Calculated properties

formula & symmetry & system & method & result \\
\hline
RbO$_8$ & #123 & - & vdW-DF3-opt1 & density of states within about 0.4 eV of the Fermi level 0.402 states/eV per atom \\
Ga5NPAs3 & Imm2 & S substituting for N, 1 in 5 & r2SCAN & lattice constant a 3.865 Å; lattice constant b 3.866 Å; lattice constant c 26.84 Å; mean distance from the doped site to its 4 nearest neighbours 2.553 Å; change in volume per atom 2.593 % \\
BaSrPt & #156 & neutral point defect $\mathrm{V_{Sr}}$, pure-element reservoirs, 27-atom supercell & PBEsol & defect formation energy 2.60 eV \\
Mg$_2$ZnO$_3$ & #65 & - & MACE-MPA-0 (machine-learned potential) & energy of formation -2.37 eV per atom \\